## Sr2SnS4 (space group Ama2)
r2SCAN results
electronic contribution to the dielectric constant from r2SCAN: 4.82